DFT results

[HSE06] Ti3Rh in Fm-3m (remark: not the ground state; doubtful: the cells may be in different spin or electronic states, so their differences needn't come from the stated change): density of states within about 0.2 eV of the Fermi level = 0.312 states/eV per atom
[LDA (VWN)] Co6MoTa in #187, in the unit cell of TaMoRh6: density of states within about 0.2 eV of the Fermi level = 1.115 states/eV per atom, spin polarisation near the Fermi level = -45.69 %, largest spin moment on one atom = 0.653 μB
[LDA] SnC5Si2 in #38: density of states within about 0.2 eV of the Fermi level = 0.201 states/eV per atom
[BEEF-vdW] Ta3HfSi2 in #42: density of states within about 0.2 eV of the Fermi level = 0.576 states/eV per atom
[r²SCAN+SOC] ZnCaO2 in #123: density of states within about 0.2 eV of the Fermi level = 0.044 states/eV per atom
[rev-vdW-DF2] NiIr2La2 in #71: density of states within about 0.2 eV of the Fermi level = 0.516 states/eV per atom
[PBEsol] CuRuSrSi2 in #119: density of states within about 0.2 eV of the Fermi level = 0.599 states/eV per atom, Drude plasma energy (mean over directions) = 4.201 eV, Drude plasma energy (in the basal plane) = 4.505 eV, Drude plasma energy (along c) = 3.513 eV, resistivity times mean free path, ρλ (mean over directions) = 12.83 10⁻¹⁶ Ω m², resistivity times mean free path, ρλ (in the basal plane) = 10.97 10⁻¹⁶ Ω m²
[r2SCAN] AlGa3N3P in #156: density of states within about 0.2 eV of the Fermi level = 0.052 states/eV per atom
[r²SCAN+D3(BJ)] Sn2TiSe4Te2 in C2/m, at 3 GPa: density of states within about 0.2 eV of the Fermi level = 0.322 states/eV per atom
[r2SCAN] Cu2NiSc3 in #123: density of states within about 0.2 eV of the Fermi level = 0.671 states/eV per atom, Drude plasma energy (mean over directions) = 5.208 eV, Drude plasma energy (in the basal plane) = 5.678 eV, Drude plasma energy (along c) = 4.111 eV, resistivity times mean free path, ρλ (mean over directions) = 9.405 10⁻¹⁶ Ω m², resistivity times mean free path, ρλ (in the basal plane) = 8.334 10⁻¹⁶ Ω m²
[r²SCAN-L] Pd3VTi4 in #123: density of states within about 0.2 eV of the Fermi level = 1.185 states/eV per atom
[r2SCAN] Ba2MgInZn2Ga4 in C222 (remark: doubtful): density of states within about 0.2 eV of the Fermi level = 0.398 states/eV per atom
[vdW-DF2] Zr2CSn in #166: density of states within about 0.2 eV of the Fermi level = 0.530 states/eV per atom, mean Fermi velocity = 4.856 10⁵ m/s
[rSCAN] Ti2CuAs3 in #115: density of states within about 0.2 eV of the Fermi level = 0.503 states/eV per atom
[WC] Pd2LaSrSb2 in #164: density of states within about 0.2 eV of the Fermi level = 0.364 states/eV per atom
[r2SCAN] MoPt2-type Pt2W, +1% equibiaxial strain in (001): density of states within about 0.2 eV of the Fermi level = 0.541 states/eV per atom, mean Fermi velocity = 5.744 10⁵ m/s, energy relative to the unstrained cell = 5.704 meV/atom, mean in-plane stress, positive in tension = 5.899 GPa
[MS1] BiCu2LiS4 in #121, +1.5% (001) biaxial strain, out-of-plane dimension fixed: density of states within about 0.2 eV of the Fermi level = 0.401 states/eV per atom
[SCAN] Nb2TaMo in Cmm2: density of states within about 0.2 eV of the Fermi level = 0.986 states/eV per atom, mean Fermi velocity = 5.184 10⁵ m/s
[vdW-DF3-opt2] AlCuSc2 in #38: density of states within about 0.2 eV of the Fermi level = 0.904 states/eV per atom, mean Fermi velocity = 2.671 10⁵ m/s
[WC] CuBaGe2 in #166, in the unit cell of BaPdGe2 (remark: doubtful: the average over energy may be far from the value at the Fermi level itself, and can even change the other way): density of states within about 0.2 eV of the Fermi level = 0.486 states/eV per atom
[PBEsol] WP2 in #12: density of states within about 0.2 eV of the Fermi level = 0.275 states/eV per atom, Drude plasma energy (mean over directions) = 2.833 eV, resistivity times mean free path, ρλ (mean over directions) = 27.24 10⁻¹⁶ Ω m²
[r²SCAN+SOC] CdNiCo2N in #123: density of states within about 0.2 eV of the Fermi level = 0.447 states/eV per atom, largest spin moment on one atom = 1.463 μB, largest orbital moment on one atom, in size = 0.027 μB
[LDA] Al3Cu2Ta in #99: density of states within about 0.2 eV of the Fermi level = 0.463 states/eV per atom
[LDA] ordered InAs0.2Sb0.8 in #160: density of states within about 0.2 eV of the Fermi level = 0.045 states/eV per atom